Calculated properties

We ran DFT (PBEsol) on Ti₃S (Cmcm) and found that its D(E) averaged from about 0.4 eV below to about 0.4 eV above EF is 0.827 states/eV per atom.

We ran DFT (r2SCAN) on a neutral Cu monovacancy in Cu₄CsS₃ (P4/mmm) (supercell of 32 atoms) and found that its D(E) averaged from about 0.4 eV below to about 0.4 eV above EF is 0.557 states/eV per atom.

When InAl7P6As2 (Cm) is calculated with vdW-DF-C09, the calculated maximum bandgap in the neighbourhood of the Fermi energy is 1.330 eV and the calculated energy gap between occupied and unoccupied states is 1.330 eV.

When RbMgMnCl6 (C2) is calculated with MS1, the largest atomic spin magnetic moment is 3.778 Bohr magnetons.

When a neutral Cu monovacancy in PtCuSb (F4̄3m) (relative to the pure elements, supercell of 24 atoms) is calculated with TM (remark: doubtful: it includes the strain energy of another functional's geometry), the E_form is 0.5 eV.

When neutral H in an interstitial position in Na₃Fr₂Br₅ (C2/m) (supercell of 30 atoms) is calculated with hybrid DFT (HSE06), the calculated maximum bandgap in the neighbourhood of the Fermi energy is 3.450 eV, the calculated energy gap between occupied and unoccupied states is 3.450 eV, the net spin magnetisation per cell is 1 Bohr magnetons and the largest atomic spin magnetic moment is 0.754 Bohr magnetons.

We ran DFT (PBEsol) on Pd₂Pt₅Mg (100) (I4/mmm) (5.8 Å thick film) and found that its surface formation energy is 2.2 J/m².

When AuAgCs₂Cl₂Br₄ (100) (I4/mmm) (11.3 Å thick film) is calculated with hybrid DFT (HSE06), the CBM depth below vacuum is 4.9 eV.

We ran DFT (r2SCAN) on Sn₆CuAu₂Ni₃ (101̄0) (P3̄1m) (12.2 Å thick film) and found that its D(E) averaged from about 0.2 eV below to about 0.2 eV above EF is 0.530 states/eV per atom.

We ran HISS on RbCl₂ (100) (I4/mmm) (11.2 Å thick film) and found that its calculated direct band gap is 4.121 eV.

When TiLiNaF₆ (P312) is calculated with DFT (PBEsol) (remark: doubtful), the harmonic mean of the directional hole effective masses is 2.450 m_e.

When a neutral Sn-on-S antisite (site 2 of 2) in Sn3PS4F3 (R3) (33-atom cell, from the pure elements) is calculated with hybrid DFT (HSE06) (remark: doubtful: it includes the strain energy of another functional's geometry), the E_form is 2.2 eV.

We ran PBEsol+DMFT on CuAg3Au4O8 (Pm) and found that its maximum dynamically screened moment of a d shell in the paramagnetic state is 0.007 Bohr magnetons, its maximum equal-time d-shell moment is 0.300 Bohr magnetons and its effective mass enhancement is 1.000.

We ran DFT (LDA) on Nb₅Te₄ (101) (I4/m) (6.8 Å thick film) and found that its WF is 4.0 eV.

When an As atom occupying a Si lattice site in VTi₂Si₂ (P4/mbm) (1 of 12 replaced) is calculated with MS-B86bl (remark: doubtful: it includes the strain energy of another functional's geometry), the substitution energy E_sub is -0.4 eV.

When an In atom occupying an Al lattice site in AlCu₄Y₂Ge₃ (P4̄m2) (1 of 4 replaced) is calculated with DFT (PBEsol), the substitution energy E_sub is 0.7 eV.

We ran DFT (r2SCAN) on CsCl-type TcV (110) (8.5 Å thick film) and found that its WF is 4.8 eV.

When CaSr₈ (I4/mmm) is calculated with PET-OMat-S (machine-learned potential), the volume per atom is 53 Å³/atom.

When Sn₂Ni₂Sr₂N (010) (C2/m) (10.4 Å thick film) is calculated with vdW-DF3-opt1, the WF is 3.9 eV.

When AuHf₃N (R3̄m) is calculated with DFT (r2SCAN), the D(E) averaged from about 0.4 eV below to about 0.4 eV above EF is 0.519 states/eV per atom.

We ran AM05 on a Fe atom occupying an Ag lattice site in orthorhombic AgCNS (1 of 8 replaced) and found that its net spin magnetisation per cell is 3 Bohr magnetons and its largest atomic spin magnetic moment is 2.702 Bohr magnetons.

We ran DFT (r2SCAN) on MnP-type PtSi and found that its calculated density is 12.29 g/cm3, its mean distance to the closest neighbouring atom is 2.416 Å, its cell parameter a is 5.607 Å, its b-axis length is 3.611 Å, its lattice parameter c is 5.957 Å and its average bond length from Pt to its 10 closest atoms is 2.679 Å. Experimentally, it has a density of 12.4 g/cm³ (orthorhombic, 298 K) and a = 5.93 Å (oP8, on the paper's own axes).

We ran HSE03 on VO₂ (100) (I4/m) (5.0 Å thick film) (remark: doubtful: it includes the strain energy of another functional's geometry) and found that its surface formation energy is 0.5 J/m².

We ran DFT (r2SCAN) on a neutral native Ga interstitial in Ga₄PAsSb₂ (Amm2) (supercell of 32 atoms) and found that its greatest distance moved by any host atom is 0.195 Å.

When VTa₃N₄ (112̄0) (P6̄m2) (7.2 Å thick film) is calculated with r2SCAN+D3(BJ) (remark: doubtful: it includes the strain energy of another functional's geometry), the surface formation energy is 3.6 J/m².

When Ni₂Pt₄CoFe (I4/mmm) is calculated with DFT (PBEsol), the ΔHf is -0.1 eV per atom.

When Ag₂SbTe₂Se (Cmc2₁) is calculated with PET-OMat-S (machine-learned potential), the GH is 4.06 GPa, the VRH Young's modulus is 11.67 GPa, the isotropic Poisson ratio (VRH) is 0.438, the longitudinal sound speed in the polycrystalline material is 2.552 km/s, the polycrystalline shear wave velocity is 0.848 km/s and the ΘD (elastic) is 89.61 K.

We ran SCAN+rVV10 on InAl₃Cd₂O₈ (R3̄m) and found that its conduction-band effective mass is 0.29 m_e.

We ran DFT (PBEsol) on a P atom occupying an O lattice site (next to 3 Nb) in R-Nb₂O₅ (1 of 30 replaced) and found that its net spin magnetisation per cell is 1 Bohr magnetons and its largest atomic spin magnetic moment is 0.476 Bohr magnetons.

We ran hybrid DFT (HSE06) on a neutral P vacancy in La3PSe2 (Immm) (30-atom cell) and found that its D(E) averaged from about 0.4 eV below to about 0.4 eV above EF is 0.409 states/eV per atom.

We ran BEEF-vdW on a neutral C antisite on the N site (next to 2 Cr and 4 Ti) in CrTi₄CN₄ (C2/m) (supercell of 30 atoms) (remark: not the ground state) and found that its D(E) averaged from about 0.4 eV below to about 0.4 eV above EF is 0.419 states/eV per atom, its DOS spin polarization near EF is 0.51 %, its net spin magnetisation per cell is 4.387 Bohr magnetons and its largest atomic spin magnetic moment is 2.050 Bohr magnetons.

When Nb₂Sn₂PtS₁₀ (Cm) is calculated with PET-MAD-S 1.6+D3(BJ) (machine-learned potential), the GH is 19.21 GPa, the VRH Young's modulus is 48.26 GPa and the isotropic Poisson ratio (VRH) is 0.256.